DFT results

At the r²SCAN+rVV10 level, amorphous Si66B34 oxide (remark: a learned potential made the glass) shows a harmonic heat capacity (100 K) of 0.286 J/(g K), a harmonic heat capacity (150 K) of 0.435 J/(g K), a harmonic heat capacity (200 K) of 0.564 J/(g K), a harmonic heat capacity (250 K) of 0.675 J/(g K), a harmonic heat capacity (300 K) of 0.771 J/(g K) and a harmonic heat capacity (400 K) of 0.924 J/(g K). At the r²SCAN+rVV10 level, SnO<sub>2</sub>-GeO<sub>2</sub>-In<sub>2</sub>O<sub>3</sub> glass (molar ratio 62.4:30.1:7.5) (remark: a learned potential made the glass) shows a harmonic heat capacity (500 K) of 0.474 J/(g K) and a harmonic heat capacity (600 K) of 0.491 J/(g K). According to r²SCAN+rVV10, Ge<sub>50</sub>Se<sub>39</sub>Sb<sub>11</sub> glass (remark: a learned potential made the glass) has a harmonic heat capacity (500 K) of 0.304 J/(g K) and a harmonic heat capacity (600 K) of 0.306 J/(g K). At the r²SCAN+rVV10 level, amorphous Sb51Ge17Se26Te6 (remark: a learned potential made the glass) shows a harmonic heat capacity (500 K) of 0.240 J/(g K) and a harmonic heat capacity (600 K) of 0.241 J/(g K). According to DFT (r2SCAN), non-crystalline Fe<sub>79</sub>W<sub>13</sub>Ta<sub>8</sub> (remark: a learned potential made the glass) has a harmonic heat capacity (100 K) of 0.174 J/(g K), a harmonic heat capacity (150 K) of 0.229 J/(g K), a harmonic heat capacity (200 K) of 0.257 J/(g K), a harmonic heat capacity (250 K) of 0.271 J/(g K), a harmonic heat capacity (300 K) of 0.280 J/(g K) and a harmonic heat capacity (400 K) of 0.290 J/(g K). At the r²SCAN+rVV10 level, Si<sub>0.91</sub>Sr<sub>0.09</sub>O<sub>0.47</sub>N<sub>0.96</sub> glass (remark: a learned potential made the glass) shows a harmonic heat capacity (500 K) of 0.874 J/(g K) and a harmonic heat capacity (600 K) of 0.934 J/(g K). According to r²SCAN+rVV10, La<sub>2</sub>O<sub>3</sub>-ZrO<sub>2</sub> glass (molar ratio 39.9:60.1) (remark: a learned potential made the glass) has a harmonic heat capacity (500 K) of 0.428 J/(g K) and a harmonic heat capacity (600 K) of 0.438 J/(g K). According to r²SCAN+rVV10, La<sub>40</sub>O<sub>60</sub> glass (remark: a learned potential made the glass) has a harmonic heat capacity (100 K) of 0.179 J/(g K), a harmonic heat capacity (150 K) of 0.246 J/(g K), a harmonic heat capacity (200 K) of 0.289 J/(g K), a harmonic heat capacity (250 K) of 0.315 J/(g K), a harmonic heat capacity (300 K) of 0.333 J/(g K) and a harmonic heat capacity (400 K) of 0.352 J/(g K). According to r²SCAN+rVV10, amorphous Hf45Y28Al27 oxide (remark: a learned potential made the glass) has a harmonic heat capacity (100 K) of 0.144 J/(g K), a harmonic heat capacity (150 K) of 0.219 J/(g K), a harmonic heat capacity (200 K) of 0.280 J/(g K), a harmonic heat capacity (250 K) of 0.326 J/(g K), a harmonic heat capacity (300 K) of 0.360 J/(g K) and a harmonic heat capacity (400 K) of 0.404 J/(g K). At the r²SCAN+rVV10 level, Si<sub>0.66</sub>Ca<sub>0.21</sub>Y<sub>0.13</sub>O<sub>1.07</sub>N<sub>0.44</sub> glass (remark: a learned potential made the glass) shows a harmonic heat capacity (500 K) of 0.829 J/(g K) and a harmonic heat capacity (600 K) of 0.875 J/(g K). At the r²SCAN+rVV10 level, Si<sub>0.42</sub>Al<sub>0.23</sub>Ba<sub>0.23</sub>Sr<sub>0.12</sub>O<sub>0.7</sub>N<sub>0.55</sub> glass (remark: a learned potential made the glass) shows a harmonic heat capacity (100 K) of 0.199 J/(g K), a harmonic heat capacity (150 K) of 0.291 J/(g K), a harmonic heat capacity (200 K) of 0.367 J/(g K), a harmonic heat capacity (250 K) of 0.429 J/(g K), a harmonic heat capacity (300 K) of 0.479 J/(g K) and a harmonic heat capacity (400 K) of 0.551 J/(g K). According to r²SCAN+rVV10, amorphous C89H11 at 2.505 g/cm³ (remark: a learned potential made the glass) has a harmonic heat capacity (100 K) of 0.105 J/(g K), a harmonic heat capacity (150 K) of 0.243 J/(g K), a harmonic heat capacity (200 K) of 0.409 J/(g K), a harmonic heat capacity (250 K) of 0.583 J/(g K), a harmonic heat capacity (300 K) of 0.755 J/(g K) and a harmonic heat capacity (400 K) of 1.07 J/(g K). According to r²SCAN+rVV10, Se<sub>62</sub>S<sub>27</sub>P<sub>11</sub> glass (remark: a learned potential made the glass) has a harmonic heat capacity (500 K) of 0.395 J/(g K) and a harmonic heat capacity (600 K) of 0.399 J/(g K). According to DFT (r2SCAN), non-crystalline Fe<sub>59</sub>P<sub>23</sub>W<sub>11</sub>Nb<sub>7</sub> (remark: a learned potential made the glass) has a harmonic heat capacity (100 K) of 0.196 J/(g K), a harmonic heat capacity (150 K) of 0.265 J/(g K), a harmonic heat capacity (200 K) of 0.303 J/(g K), a harmonic heat capacity (250 K) of 0.325 J/(g K), a harmonic heat capacity (300 K) of 0.338 J/(g K) and a harmonic heat capacity (400 K) of 0.353 J/(g K). At the r²SCAN+rVV10 level, Ga<sub>2</sub>O<sub>3</sub>-Ta<sub>2</sub>O<sub>5</sub>-HfO<sub>2</sub> glass (molar ratio 30.5:25.8:43.8) (remark: a learned potential made the glass) shows a harmonic heat capacity (100 K) of 0.140 J/(g K), a harmonic heat capacity (150 K) of 0.207 J/(g K), a harmonic heat capacity (200 K) of 0.258 J/(g K), a harmonic heat capacity (250 K) of 0.298 J/(g K), a harmonic heat capacity (300 K) of 0.327 J/(g K) and a harmonic heat capacity (400 K) of 0.366 J/(g K). According to DFT (r2SCAN), non-crystalline Zr<sub>67</sub>Y<sub>33</sub> (remark: a learned potential made the glass; some cells are partly ordered) has a harmonic heat capacity (500 K) of 0.273 J/(g K) and a harmonic heat capacity (600 K) of 0.274 J/(g K). According to DFT (r2SCAN), non-crystalline Fe<sub>77</sub>Si<sub>12</sub>Zr<sub>11</sub> (remark: a learned potential made the glass) has a harmonic heat capacity (500 K) of 0.428 J/(g K) and a harmonic heat capacity (600 K) of 0.432 J/(g K). According to r²SCAN+rVV10, SiO<sub>2</sub>/In<sub>2</sub>O<sub>3</sub>-doped ZnO glass (10.7 mol% SiO<sub>2</sub> and 7 mol% In<sub>2</sub>O<sub>3</sub>) (remark: a learned potential made the glass) has a harmonic heat capacity (100 K) of 0.228 J/(g K), a harmonic heat capacity (150 K) of 0.322 J/(g K), a harmonic heat capacity (200 K) of 0.393 J/(g K), a harmonic heat capacity (250 K) of 0.445 J/(g K), a harmonic heat capacity (300 K) of 0.484 J/(g K) and a harmonic heat capacity (400 K) of 0.532 J/(g K). According to r²SCAN+rVV10, B<sub>2</sub>O<sub>3</sub>-SiO<sub>2</sub> glass (molar ratio 37.9:62.1) (remark: a learned potential made the glass; the cells have voids) has a harmonic heat capacity (100 K) of 0.302 J/(g K), a harmonic heat capacity (150 K) of 0.451 J/(g K), a harmonic heat capacity (200 K) of 0.583 J/(g K), a harmonic heat capacity (250 K) of 0.699 J/(g K), a harmonic heat capacity (300 K) of 0.801 J/(g K) and a harmonic heat capacity (400 K) of 0.964 J/(g K). At the r²SCAN+rVV10 level, Te<sub>48</sub>Ge<sub>28</sub>Se<sub>24</sub> glass (remark: a learned potential made the glass) shows a harmonic heat capacity (100 K) of 0.186 J/(g K), a harmonic heat capacity (150 K) of 0.214 J/(g K), a harmonic heat capacity (200 K) of 0.227 J/(g K), a harmonic heat capacity (250 K) of 0.234 J/(g K), a harmonic heat capacity (300 K) of 0.238 J/(g K) and a harmonic heat capacity (400 K) of 0.242 J/(g K). According to r²SCAN+rVV10, Hf<sub>0.78</sub>Si<sub>0.22</sub>O<sub>0.8</sub>N<sub>0.8</sub> glass (remark: a learned potential made the glass) has a harmonic heat capacity (100 K) of 0.114 J/(g K), a harmonic heat capacity (150 K) of 0.168 J/(g K), a harmonic heat capacity (200 K) of 0.212 J/(g K), a harmonic heat capacity (250 K) of 0.246 J/(g K), a harmonic heat capacity (300 K) of 0.273 J/(g K) and a harmonic heat capacity (400 K) of 0.309 J/(g K). According to r²SCAN+rVV10, Ge<sub>47</sub>Se<sub>30</sub>Te<sub>23</sub> glass (remark: a learned potential made the glass) has a harmonic heat capacity (500 K) of 0.282 J/(g K) and a harmonic heat capacity (600 K) of 0.283 J/(g K). At the r²SCAN+rVV10 level, Si<sub>0.66</sub>Zr<sub>0.19</sub>La<sub>0.15</sub>O<sub>1.15</sub>N<sub>0.52</sub> glass (remark: a learned potential made the glass) shows a harmonic heat capacity (100 K) of 0.190 J/(g K), a harmonic heat capacity (150 K) of 0.297 J/(g K), a harmonic heat capacity (200 K) of 0.386 J/(g K), a harmonic heat capacity (250 K) of 0.459 J/(g K), a harmonic heat capacity (300 K) of 0.519 J/(g K) and a harmonic heat capacity (400 K) of 0.607 J/(g K). According to r²SCAN+rVV10, Ta<sub>2</sub>O<sub>5</sub>-TiO<sub>2</sub>-La<sub>2</sub>O<sub>3</sub> glass (molar ratio 37.8:42.5:19.7) (remark: a learned potential made the glass) has a harmonic heat capacity (100 K) of 0.152 J/(g K), a harmonic heat capacity (150 K) of 0.222 J/(g K), a harmonic heat capacity (200 K) of 0.277 J/(g K), a harmonic heat capacity (250 K) of 0.317 J/(g K), a harmonic heat capacity (300 K) of 0.347 J/(g K) and a harmonic heat capacity (400 K) of 0.387 J/(g K). At the r²SCAN+rVV10 level, Al<sub>2</sub>O<sub>3</sub>-La<sub>2</sub>O<sub>3</sub> glass (38 mol% La<sub>2</sub>O<sub>3</sub>, balance Al<sub>2</sub>O<sub>3</sub>) (remark: a learned potential made the glass) shows a harmonic heat capacity (100 K) of 0.193 J/(g K), a harmonic heat capacity (150 K) of 0.291 J/(g K), a harmonic heat capacity (200 K) of 0.370 J/(g K), a harmonic heat capacity (250 K) of 0.432 J/(g K), a harmonic heat capacity (300 K) of 0.479 J/(g K) and a harmonic heat capacity (400 K) of 0.543 J/(g K). At the r²SCAN+rVV10 level, amorphous Si36Ge14S50 (remark: a learned potential made the glass) shows a harmonic heat capacity (500 K) of 0.641 J/(g K) and a harmonic heat capacity (600 K) of 0.654 J/(g K). According to r²SCAN+rVV10, Y<sub>2</sub>O<sub>3</sub>-doped HfO<sub>2</sub> glass (3.1 mol% Y<sub>2</sub>O<sub>3</sub>) (remark: a learned potential made the glass) has a harmonic heat capacity (500 K) of 0.324 J/(g K) and a harmonic heat capacity (600 K) of 0.334 J/(g K). At the DFT (r2SCAN) level, amorphous La50Ni44P6 (remark: a learned potential made the glass) shows a harmonic heat capacity (500 K) of 0.254 J/(g K) and a harmonic heat capacity (600 K) of 0.255 J/(g K). According to r²SCAN+rVV10, B<sub>2</sub>O<sub>3</sub>-doped SiO<sub>2</sub> glass (3.1 mol% B<sub>2</sub>O<sub>3</sub>) (remark: a learned potential made the glass) has a harmonic heat capacity (500 K) of 0.978 J/(g K) and a harmonic heat capacity (600 K) of 1.05 J/(g K). At the r²SCAN+rVV10 level, In<sub>2</sub>O<sub>3</sub>/SiO<sub>2</sub>-doped SnO<sub>2</sub> glass (7.5 mol% In<sub>2</sub>O<sub>3</sub> and 6.5 mol% SiO<sub>2</sub>) (remark: a learned potential made the glass) shows a harmonic heat capacity (100 K) of 0.160 J/(g K), a harmonic heat capacity (150 K) of 0.238 J/(g K), a harmonic heat capacity (200 K) of 0.299 J/(g K), a harmonic heat capacity (250 K) of 0.346 J/(g K), a harmonic heat capacity (300 K) of 0.380 J/(g K) and a harmonic heat capacity (400 K) of 0.425 J/(g K). According to r²SCAN+rVV10, amorphous Zr70Y21Hf9 oxide (remark: a learned potential made the glass) has a harmonic heat capacity (100 K) of 0.169 J/(g K), a harmonic heat capacity (150 K) of 0.264 J/(g K), a harmonic heat capacity (200 K) of 0.338 J/(g K), a harmonic heat capacity (250 K) of 0.391 J/(g K), a harmonic heat capacity (300 K) of 0.429 J/(g K) and a harmonic heat capacity (400 K) of 0.477 J/(g K). At the DFT (r2SCAN) level, amorphous Fe67Nb20B13 (remark: a learned potential made the glass) shows a harmonic heat capacity (500 K) of 0.418 J/(g K) and a harmonic heat capacity (600 K) of 0.423 J/(g K).